Simulation summary

HSE06 run on LaRu2Ga3 (P6/mmm) finished: theoretical bandgap = 0.00 eV
PBE0 run on Pb3ZnSTe3 (R3m) (remark: doubtful: this method may have relaxed the cell to another structure than the given one) finished: theoretical bandgap = 1.24 eV
HSE06 run on Rb2MgCdAs2 (P-4m2), on the lattice of K2MgCdAs2 finished: theoretical bandgap = 1.41 eV
PBEsol run on In2GaSb3 (Imm2) finished: theoretical bandgap = 0.00 eV
HSE06 run on Zn4Cd2Te5Se (Cm) finished: theoretical bandgap = 1.62 eV
MS2 run on ScIn2AlN4 (P2/m) finished: theoretical bandgap = 1.11 eV
HSE12 run on Mg2ZrCu (P4/mmm) finished: theoretical bandgap = 0.00 eV
HSE06 run on KAu2PSe4 (I222), at a pressure of 3 GPa finished: theoretical bandgap = 1.20 eV